DFT results

the reaction CH3C(O)CHCHCHC* → CH3C(O)CHCCHC* + H* on Ru(0001) by optB88-vdW//rev-vdW-DF2 (remark: the same calculation in rev-vdW-DF2 missed its lab check) => activation energy (Ea) relative to the adsorbed reactant state 0.40 eV
surface decomposition of AlClF2* to AlClF* + F* on the Al termination of RuAl(100) by optB88-vdW//rev-vdW-DF2 (remark: the same calculation in rev-vdW-DF2 missed its lab check) => activation energy (Ea) relative to the adsorbed reactant state 1.11 eV, ETS relative to the gas-phase reactant -1.74 eV
elementary step SiH2OCH(CH3)2* + * → SiHOCH(CH3)2* + H* on C54-TiSi2(111) with Si termination by optB88-vdW//rev-vdW-DF2 (remark: the same calculation in rev-vdW-DF2 missed its lab check) => activation energy (Ea) relative to the adsorbed reactant state 0.51 eV
the reaction AlCl2F* → AlClF* + Cl* on Al/Rh-terminated RhAl(110) by optB88-vdW//rev-vdW-DF2 (remark: the same calculation in rev-vdW-DF2 missed its lab check; the saddle has no imaginary mode on a rigid slab) => activation energy (Ea) relative to the adsorbed reactant state 0.19 eV, ETS relative to the gas-phase reactant -1.88 eV
reaction chain-C6* → CCCCC* + C* on Al-terminated θ-CuAl2(001), chain-C6: a chain of bare carbon atoms by r2SCAN+rVV10//rev-vdW-DF2 (remark: the same calculation in rev-vdW-DF2 missed its lab check; the surface itself rearranges) => activation energy (Ea) relative to the adsorbed reactant state 1.59 eV
the reaction HCO* → CO* + H* on Co/Si-terminated CoSi(100) by rev-vdW-DF2 (remark: this method missed its lab check; the saddle is mainly another motion than the bond's breaking) => activation energy (Ea) relative to the adsorbed reactant state 0.49 eV
surface decomposition of MoOI2* to MoI2* + O* on the Si termination of Mo3Si(110) by optB88-vdW//rev-vdW-DF2 (remark: the same calculation in rev-vdW-DF2 missed its lab check; the saddle has no imaginary mode on a rigid slab) => activation energy (Ea) relative to the adsorbed reactant state 0.84 eV
dissociation step *Al(CH3)3 → *Al(CH3)2 + *CH3 on F/Mo(110) with 10.7 F atoms per nm² already on the surface, A = 1.12 nm² by RPBE//rev-vdW-DF2 (remark: the layer rearranges into a higher form than its reference, and a lower one may exist; the layer has a lower arrangement that the search missed; the saddle has no imaginary mode on a rigid slab) => activation energy (Ea) relative to the adsorbed reactant state 0.24 eV